DFT results

[HISS] BaYCuS3 (Cmcm, #63): atomic volume = 23.1 Å³ per atom
[DFT (PBEsol)] HgGaAlTe3Se (P1): atomic volume = 30.0 Å³ per atom
[DFT (r2SCAN)] PdCuZn2 (P4/mmm): E_form = -0.34 eV atom⁻¹
[DFT (PBEsol)] ordered GaP0.8Sb0.2 (Imm2, #44) (remark: doubtful): me* = 0.30 m_0
[PBEsol+DMFT] Y3RhIn2Al3 (P-62m, #189): largest screened d-shell local moment in the paramagnetic phase = 0.029 μB, largest instantaneous d-shell moment m_inst = 1.173 μB, effective mass enhancement = 1.009
[PET-MAD-S 1.6 (machine-learned potential)] In3Ga2AlN6 (P3m1, #156): bulk modulus B0 = 164 GPa
[LDA+SOC] Pd2AuSn (Fm-3m, #225): theoretical electronic band gap = 0.00 eV
[SG4] FrRbSe2S2 (C2/m, #12): E_form = -0.52 eV atom⁻¹